Calculated properties

1. Ti2Hf4CN5 (P3m1, #156), neutral C vacancy (V_C), 48-site supercell, all Δμ = 0 relative to the elemental phases: mBEEF (remark: doubtful: it includes the strain energy of another functional's geometry) formation energy 2.23 eV